DFT results

Compound  Case  Theory  Remark  Trap depth E_c − E_t (1+/1-) [eV]
F on O's site in amorphous InGaZnO4 (cooled at 3 K/ps)  at an O site originally bonded to Zn at 1.96 Å, Ga at 2.02 Å, In at 2.19 Å, In at 2.26 Å  DD-PBE0  a learned potential made the glass; not checked against measurements; one site in one model  -0.21